DFT results

[scalar-relativistic r²SCAN] pair of neutral O and Tc atoms in vacuum, lowest electronic state found, spin-unrestricted: expectation value of the S² operator with the atoms 1 Å apart = 0.75, expectation value of the S² operator with the atoms 1.1 Å apart = 0.75, expectation value of the S² operator with the atoms 1.2 Å apart = 0.75, expectation value of the S² operator with the atoms 1.3 Å apart = 0.75, expectation value of the S² operator with the atoms 1.4 Å apart = 0.76, expectation value of the S² operator with the atoms 1.5 Å apart = 8.76
[scalar-relativistic r²SCAN] pair of neutral Si and Te atoms in vacuum, lowest electronic state found, spin-unrestricted: expectation value of the S² operator with the atoms 0.6 Å apart = 0.00, expectation value of the S² operator with the atoms 0.7 Å apart = 0.00, expectation value of the S² operator with the atoms 0.8 Å apart = 0.00, expectation value of the S² operator with the atoms 0.9 Å apart = 0.00, expectation value of the S² operator with the atoms 1 Å apart = 0.00, expectation value of the S² operator with the atoms 1.1 Å apart = 0.00
[scalar-relativistic r²SCAN] pair of neutral Ne and Y atoms in vacuum, lowest electronic state found, spin-unrestricted: expectation value of the S² operator with the atoms 1.1 Å apart = 0.79, expectation value of the S² operator with the atoms 1.2 Å apart = 0.77, expectation value of the S² operator with the atoms 1.3 Å apart = 0.77, expectation value of the S² operator with the atoms 1.4 Å apart = 0.77, expectation value of the S² operator with the atoms 1.5 Å apart = 0.78, expectation value of the S² operator with the atoms 1.6 Å apart = 0.79
[scalar-relativistic r²SCAN] pair of neutral As and Pt atoms in vacuum, lowest electronic state found, spin-unrestricted: expectation value of the S² operator with the atoms 0.8 Å apart = 0.75, expectation value of the S² operator with the atoms 0.9 Å apart = 0.75, expectation value of the S² operator with the atoms 1 Å apart = 3.76, expectation value of the S² operator with the atoms 1.1 Å apart = 3.76, expectation value of the S² operator with the atoms 1.2 Å apart = 0.76, expectation value of the S² operator with the atoms 1.3 Å apart = 0.76
[scalar-relativistic r²SCAN] pair of neutral Na and Sn atoms in vacuum, lowest electronic state found, spin-unrestricted: expectation value of the S² operator with the atoms 0.6 Å apart = 0.76, expectation value of the S² operator with the atoms 0.7 Å apart = 0.76, expectation value of the S² operator with the atoms 0.8 Å apart = 0.75, expectation value of the S² operator with the atoms 0.9 Å apart = 0.76, expectation value of the S² operator with the atoms 1 Å apart = 0.76, expectation value of the S² operator with the atoms 1.1 Å apart = 3.75
[scalar-relativistic r²SCAN] an isolated pair of neutral W and Re atoms, lowest electronic state found, spin-unrestricted: expectation value of the S² operator with the atoms 1 Å apart = 1.26, expectation value of the S² operator with the atoms 1.1 Å apart = 1.20, expectation value of the S² operator with the atoms 1.2 Å apart = 0.76, expectation value of the S² operator with the atoms 1.3 Å apart = 0.75, expectation value of the S² operator with the atoms 1.4 Å apart = 0.76, expectation value of the S² operator with the atoms 1.5 Å apart = 0.76
[scalar-relativistic r²SCAN] pair of neutral Si and Y atoms in vacuum, lowest electronic state found, spin-unrestricted: expectation value of the S² operator with the atoms 1.8 Å apart = 0.76, expectation value of the S² operator with the atoms 2 Å apart = 0.77, expectation value of the S² operator with the atoms 2.2 Å apart = 0.78
[scalar-relativistic r²SCAN] pair of neutral F and Fe atoms in vacuum, lowest electronic state found, spin-unrestricted: expectation value of the S² operator with the atoms 1.5 Å apart = 4.06
[scalar-relativistic r²SCAN] an isolated pair of neutral Sn and La atoms, lowest electronic state found, spin-unrestricted: expectation value of the S² operator with the atoms 0.8 Å apart = 3.76, expectation value of the S² operator with the atoms 0.9 Å apart = 8.76, expectation value of the S² operator with the atoms 1 Å apart = 0.75, expectation value of the S² operator with the atoms 1.1 Å apart = 0.76, expectation value of the S² operator with the atoms 1.2 Å apart = 0.76, expectation value of the S² operator with the atoms 1.3 Å apart = 0.76
[scalar-relativistic r²SCAN] an isolated pair of neutral F and Ge atoms, lowest electronic state found, spin-unrestricted: expectation value of the S² operator with the atoms 0.45 Å apart = 0.75, expectation value of the S² operator with the atoms 0.5 Å apart = 3.75, expectation value of the S² operator with the atoms 0.6 Å apart = 3.75, expectation value of the S² operator with the atoms 0.7 Å apart = 3.75, expectation value of the S² operator with the atoms 0.8 Å apart = 0.76, expectation value of the S² operator with the atoms 0.9 Å apart = 0.76
[scalar-relativistic r²SCAN] an isolated pair of neutral P and Tc atoms, lowest electronic state found, spin-unrestricted: expectation value of the S² operator with the atoms 0.5 Å apart = 0.00, expectation value of the S² operator with the atoms 0.6 Å apart = 2.01, expectation value of the S² operator with the atoms 0.7 Å apart = 2.01, expectation value of the S² operator with the atoms 0.8 Å apart = 2.01, expectation value of the S² operator with the atoms 0.9 Å apart = 2.01, expectation value of the S² operator with the atoms 1 Å apart = 0.00
[scalar-relativistic r²SCAN] pair of neutral Zn and Sb atoms in vacuum, lowest electronic state found, spin-unrestricted: expectation value of the S² operator with the atoms 0.3 Å apart = 0.76, expectation value of the S² operator with the atoms 0.35 Å apart = 1.75, expectation value of the S² operator with the atoms 0.4 Å apart = 0.75, expectation value of the S² operator with the atoms 0.45 Å apart = 0.76, expectation value of the S² operator with the atoms 0.5 Å apart = 0.75, expectation value of the S² operator with the atoms 0.6 Å apart = 0.76
[scalar-relativistic r²SCAN] isolated neutral Ti–Ti diatomic system, lowest electronic state found, spin-unrestricted: expectation value of the S² operator with the atoms 0.5 Å apart = 0.00, expectation value of the S² operator with the atoms 0.6 Å apart = 0.00, expectation value of the S² operator with the atoms 0.7 Å apart = 0.00, expectation value of the S² operator with the atoms 0.8 Å apart = 0.00, expectation value of the S² operator with the atoms 0.9 Å apart = 2.01, expectation value of the S² operator with the atoms 1 Å apart = 1.00
[scalar-relativistic r²SCAN] an isolated pair of neutral Ca and As atoms, lowest electronic state found, spin-unrestricted: expectation value of the S² operator with the atoms 0.2 Å apart = 0.75, expectation value of the S² operator with the atoms 0.25 Å apart = 0.76, expectation value of the S² operator with the atoms 0.3 Å apart = 0.75, expectation value of the S² operator with the atoms 0.35 Å apart = 0.75, expectation value of the S² operator with the atoms 0.4 Å apart = 0.75, expectation value of the S² operator with the atoms 0.45 Å apart = 3.76
[scalar-relativistic r²SCAN] pair of neutral Ag and Cd atoms in vacuum, lowest electronic state found, spin-unrestricted: expectation value of the S² operator with the atoms 0.35 Å apart = 8.78, expectation value of the S² operator with the atoms 0.4 Å apart = 3.76, expectation value of the S² operator with the atoms 0.45 Å apart = 3.76, expectation value of the S² operator with the atoms 0.5 Å apart = 15.76, expectation value of the S² operator with the atoms 0.6 Å apart = 0.76, expectation value of the S² operator with the atoms 0.7 Å apart = 0.76
[scalar-relativistic r²SCAN] pair of neutral Li and Sc atoms in vacuum, lowest electronic state found, spin-unrestricted: expectation value of the S² operator with the atoms 0.3 Å apart = 2.00, expectation value of the S² operator with the atoms 0.35 Å apart = 2.00, expectation value of the S² operator with the atoms 0.4 Å apart = 2.00, expectation value of the S² operator with the atoms 0.45 Å apart = 2.01, expectation value of the S² operator with the atoms 0.5 Å apart = 2.01, expectation value of the S² operator with the atoms 0.6 Å apart = 2.01
[scalar-relativistic r²SCAN] pair of neutral Si and Tc atoms in vacuum, lowest electronic state found, spin-unrestricted: expectation value of the S² operator with the atoms 0.5 Å apart = 0.76, expectation value of the S² operator with the atoms 0.6 Å apart = 0.77, expectation value of the S² operator with the atoms 0.7 Å apart = 0.76, expectation value of the S² operator with the atoms 0.8 Å apart = 0.76, expectation value of the S² operator with the atoms 0.9 Å apart = 0.76, expectation value of the S² operator with the atoms 1 Å apart = 0.76
[scalar-relativistic r²SCAN] pair of neutral I and Os atoms in vacuum, lowest electronic state found, spin-unrestricted: expectation value of the S² operator with the atoms 0.4 Å apart = 0.76, expectation value of the S² operator with the atoms 0.45 Å apart = 0.75, expectation value of the S² operator with the atoms 0.5 Å apart = 0.75, expectation value of the S² operator with the atoms 0.6 Å apart = 1.15, expectation value of the S² operator with the atoms 0.7 Å apart = 0.78, expectation value of the S² operator with the atoms 0.8 Å apart = 0.76
[scalar-relativistic r²SCAN] pair of neutral Y and Zr atoms in vacuum, lowest electronic state found, spin-unrestricted: expectation value of the S² operator with the atoms 2.2 Å apart = 0.76, expectation value of the S² operator with the atoms 2.4 Å apart = 9.15
[scalar-relativistic r²SCAN] an isolated pair of neutral Si and P atoms, lowest electronic state found, spin-unrestricted: expectation value of the S² operator with the atoms 1.5 Å apart = 0.76, expectation value of the S² operator with the atoms 1.6 Å apart = 0.76, expectation value of the S² operator with the atoms 1.8 Å apart = 0.76
[scalar-relativistic r²SCAN] pair of neutral Co and Ba atoms in vacuum, lowest electronic state found, spin-unrestricted: expectation value of the S² operator with the atoms 0.7 Å apart = 0.75, expectation value of the S² operator with the atoms 0.8 Å apart = 0.76, expectation value of the S² operator with the atoms 0.9 Å apart = 0.76, expectation value of the S² operator with the atoms 1 Å apart = 0.76, expectation value of the S² operator with the atoms 1.1 Å apart = 0.75, expectation value of the S² operator with the atoms 1.2 Å apart = 0.75
[scalar-relativistic r²SCAN] pair of neutral Pd and Cs atoms in vacuum, lowest electronic state found, spin-unrestricted: expectation value of the S² operator with the atoms 2.4 Å apart = 0.75
[scalar-relativistic r²SCAN] an isolated pair of neutral K and Zr atoms, lowest electronic state found, spin-unrestricted: expectation value of the S² operator with the atoms 0.25 Å apart = 8.75, expectation value of the S² operator with the atoms 0.3 Å apart = 4.02, expectation value of the S² operator with the atoms 0.35 Å apart = 3.75, expectation value of the S² operator with the atoms 0.4 Å apart = 0.78, expectation value of the S² operator with the atoms 0.45 Å apart = 0.78, expectation value of the S² operator with the atoms 0.5 Å apart = 0.78
[scalar-relativistic r²SCAN] an isolated pair of neutral Ba and Tl atoms, lowest electronic state found, spin-unrestricted: expectation value of the S² operator with the atoms 2.6 Å apart = 3.76, expectation value of the S² operator with the atoms 2.8 Å apart = 3.76